First-principles data

When an M-phase (P21/c) ZrO2 (001) film with 6 layers of metal ions and vacuum on both sides (2×1 cell, bare, doped with 1 N for O and 1 F for O per 54 Å² cell, dopants in the outermost cation layer) is calculated with LDA on r2SCAN+rVV10 geometries (remark: not checked against measurements), the solution energy (taking up HF and NH3 and giving off H2O) is 0.936 eV per N and the change on doping in the vacuum-level step (face near the dopants minus far face) is -0.26 eV.
When an unsupported ultrathin film of rutile-phase SnO2 (P42/mnm) consisting of 6 cation planes parallel to (110) (2×1 in-plane supercell, bare slab, 2 N replacing O plus 1 O vacancy in a 43 Å² cell, dopants one cation layer below the surface) is calculated with LDA on r2SCAN+rVV10 geometries (remark: not checked against measurements), the solution energy (taking up NH3 and giving off H2O) is 2.722 eV per N and the change on doping in the vacuum-level step (face near the dopants minus far face) is 0.16 eV.
We ran PBEsol on r2SCAN+rVV10 geometries on a slab model of the orthorhombic Pca21 HfO2 (001) surface (free-standing, 6 cation layers) (polar axis c, 1×2 cell, with 2 × (OH⁻ added on the positive face and H⁺ added on the negative face), doped with 1 N for O and 1 F for O per 52 Å² cell, dopants in the outermost cation layer at the polarization's positive face) (remark: not checked against measurements; includes a lasting rearrangement of the host) and found that its solution energy (taking up HF and NH3 and giving off H2O) is 0.210 eV per N.